Computed values

Within harmonic transition-state theory on RPBE//rev-vdW-DF2, *SiBr₃Cl → *SiBr₂Cl + *Br on Mo₃Si(110) (Si-terminated) (remark: DFT didn't follow the whole path) is found to have a 300 °C reverse rate constant per site at unit coverages, log10(k/s⁻¹) of -1.1 and a base-10 logarithm of the reactive sticking coefficient at 300 °C of -10.3.

Within r2SCAN+rVV10//rev-vdW-DF2, the reaction hfac* + H2O2* → Hhfac* + OOH* on Rh(111) (Hhfac: hexafluoroacetylacetone (enol), hfac: hexafluoroacetylacetonate) (remark: not checked against measurements; a bond is so stretched that an adsorbate may be little more than its pieces; the slab's lower magnetic state isn't used) is found to have a ΔE_rxn (species adsorbed separately) of -0.11 eV.

the gas-phase reaction NbF3 → NbF2 + F was studied in r2SCAN+rVV10//PBE0-D3(BJ) (remark: not checked against measurements; a ground state's spin is unsure), where its ΔH_r(T = 298 K) equals 560.8 kJ/mol.

Tricarbonyl(cycloheptatriene)molybdenum adsorbed on bare copper(111) (0.88 nm² surface unit cell) was studied in transition-state theory on rev-vdW-DF2//r2SCAN+rVV10 (remark: this method missed its lab check on desorption; the adsorbed molecule has a nearly broken bond), where its activation energy for molecular desorption from the Arrhenius equation at 250 °C equals 0.80 eV, its decadic logarithm of the molecular desorption rate constant in s⁻¹ at 150 °C equals 8.8, its decadic logarithm of the molecular desorption rate constant in s⁻¹ at 250 °C equals 10.7, its decadic logarithm of the molecular desorption rate constant in s⁻¹ at 350 °C equals 11.9 and its decadic logarithm of the molecular desorption rate constant in s⁻¹ at 450 °C equals 12.8.

polar orthorhombic (Pca21) ZrO₂ with Ca on 3.12% of the cation sites and Ta on 6.25% of the cation sites (zero stress, one Zr₂₉Ta₂CaO₆₄ special quasirandom structure (SQS)) was studied in DFT-HSE06, where its mean static dielectric constant at fixed strain equals 25.2, its ε_a at fixed strain (static, long axis) equals 21.3, its static dielectric constant along b at fixed strain equals 27.6 and its low-frequency dielectric constant along [001], the polar axis, at constant strain equals 26.6.

a pair of neutral Re and Hg atoms in vacuum (lowest state found, E(AB) − E(A) − E(B)) was studied in scalar-relativistic r2SCAN (remark: not checked against measurements), where its energy relative to the separated atoms at R = 0.45 Å equals 7881.4 eV, its energy relative to the separated atoms at R = 0.5 Å equals 5492.8 eV, its energy relative to the separated atoms at R = 0.6 Å equals 2819.2 eV, its energy relative to the separated atoms at R = 0.7 Å equals 1564.3 eV, its energy relative to the separated atoms at R = 0.8 Å equals 906.3 eV and its energy relative to the separated atoms at R = 0.9 Å equals 542.4 eV.

the gas-phase reaction cyclo[CH(CH3)CH2CH2CH2CH2CH2] → cyclo[C(CH3)CH2CH2CH2CH2CH2] + H was studied in CCSD(T)//PBE0-D3(BJ) (remark: not checked against measurements), where its ΔH_r(T = 298 K) equals 407.3 kJ/mol.

Within r2SCAN+rVV10, Pca2₁ ZrO₂ with 12.5% Al on cation sites and compensating vacancies on 3.12% of O sites, dopants filling adjacent cation planes perpendicular to the b axis in turn (no external stress, supercell composition Zr₂₈Al₄O₆₂) (remark: the polar phase is strongly distorted) is found to have a volumetric mass density of 5.713 g/cm³ and an effective polar vibrational mode frequency of 246 cm^-1.

The etch step (*O)4Si + H2O(g) → (*O)3Si(OH) + *OH (H2O breaking the Si-O back bond) on bare α-quartz SiO2(0001), closed by siloxane bridges (1.44 nm² supercell) was studied in transition-state theory on rev-vdW-DF2//r2SCAN+rVV10 (remark: r2SCAN+rVV10 missed its lab check on barriers; a higher saddle may lie on the way), where its log10 of the reaction rate per free site in s⁻¹ from the gas phase at 1 Torr and 25 °C equals -35.7, its log10 of the reaction rate per free site in s⁻¹ from the gas phase at 1 Torr and 250 °C equals -19.8, its log10 of the reaction rate per free site in s⁻¹ from the gas phase at 1 Torr and 600 °C equals -11.3, its log10 k (k in s⁻¹, reaction from the adsorbed state, 25 °C) equals -29.8 and its log10 k (k in s⁻¹, reaction from the adsorbed state, 250 °C) equals -13.1.

Within one-shot HSE06 on r2SCAN+rVV10 orbitals and geometries, an unsupported (111) nanosheet comprising 5 cationic layers of m-HfO₂ (P21/c) (adsorbate density 1 HCl/49 Å² on each face) (remark: not checked against measurements) is found to have a surface energy (mean of both faces, relative to the crystal and free HCl at 0 K) of 0.8 J/m², a relative energy (references: bulk monoclinic P21/c and free HCl, 0 K) of 229.4 meV per cation and a binding energy per adsorbed HCl relative to the pristine film (negative for favorable binding) of -1.804 eV.

Within DFT-PBEsol, wurtzite GaN doped with 25% Sc on the cation sites ((0001) thin film under +1% biaxial strain, one quasirandom Ga₃₆Sc₁₂N₄₈ supercell) (remark: the same calculation in HSE06 missed its lab check) is found to have a calculated band-gap energy (counting any defect levels) of 2.2 eV.

A C atom (bonded to H and 2 C, and to Mo of the surface) of intact adsorbed acetylacetone (enol) on clean (110) surface of molybdenum (areal coverage of 0.89 per square nanometer) was studied in r2SCAN ΔSCF on r2SCAN+rVV10 geometries (remark: not checked against measurements), where its core-level C 1s binding-energy shift (relative to C bonded to H and 2 C in gaseous Hacac, after adding the adsorbate-free surface's work function) equals -1.34 eV, its initial-state part of the C 1s shift (relative to C bonded to H and 2 C in gaseous Hacac, after adding the adsorbate-free surface's work function) equals 1.60 eV and its final-state (screening) part of the C 1s shift (relative to C bonded to H and 2 C in gaseous Hacac, after adding the adsorbate-free surface's work function) equals -2.94 eV.